Al6CoIr5(010) (No. 65), thickness t = 19.1 Å | DFT-PBE | surface energy: 1.77 J/m²
Al2GaSb3(11-20) (No. 156), thickness t = 4.3 Å | WC | ionization potential: 4.95 eV
GaMgO4Sc(11-20) (No. 160), thickness t = 8.2 Å | DFT-PBE | calculated smallest direct gap: 3.138 eV
1T-HfS2 (P-3m1), Te substituting for S, 1 in 18 | r2SCAN+D3(BJ) | lattice constant a: 3.638 Å | lattice constant c: 6.002 Å | mean distance from the doped site to its 3 nearest neighbours: 2.853 Å | change in volume per atom: 3.346 %
As2Ba3P3Pd6Sb (No. 8) | DFT-PBEsol | mean distance from As to its 5 nearest neighbours: 2.577 Å | mean distance from Sb to its 5 nearest neighbours: 2.703 Å
SnGe2O6 (C2) | rigid-ion Morse (force field) | shear modulus (Hill average): 11.96 GPa | Young's modulus (Hill average): 32.62 GPa | highest zone-centre vibration of the computed cell: 1007 cm⁻¹ | Poisson's ratio (Hill average): 0.363 | longitudinal speed of sound in a polycrystal: 4.375 km/s | transverse speed of sound in a polycrystal: 2.026 km/s
GaAlN2 (P4/mmm), (110) surface, 8.3 Å film | PET-MAD-S 1.6 (machine-learned potential) | surface energy: 1.27 J/m²
Ir5Ru3 (No. 38), V_Ru (q = 0) defect (site 1 of 3), 32-atom cell, Ir-rich growth conditions | optB88-vdW (remark: doubtful: it includes the strain energy of another functional's geometry) | defect formation energy: 1.31 eV
Co3Ni2Si10(001) (No. 12), thickness t = 8.0 Å | DFT (LDA) | mean distance to the nearest neighbour: 2.274 Å | distance between the film's outermost nuclei: 7.078 Å | shortest distance between two atoms: 2.255 Å
NbO4Ti (No. 119) | HSEsol | largest spin moment on one atom: 0.489 μB
CdNiSnZn (No. 156) | SevenNet-l3i5 (machine-learned potential) | lowest optical phonon at the zone centre (negative if imaginary): 82.46 cm⁻¹
ZrO2 (P42/nmc), Nb substituting for Zr, 1 in 8 | WC | net spin moment of the cell: 1 μB | largest spin moment on one atom: 0.737 μB